Computed values

crystal  symmetry  functional  reflectance (450 nm) [%]  reflectance (550 nm) [%]  reflectance (633 nm) [%]  reflectance (650 nm) [%]
orthorhombic ScHf₃  Pmmn  r2SCAN  53  57  49  48
hexagonal UTaB₄  P6/mmm  r2SCAN  54  55  58  58